We ran HSE06 on the (110) surface of Ba$_{4}$Mg$_{5}$Y intermetallic (space group P4/mmm) (8.7 Å thick) and found that its work function φ is 2.65 eV.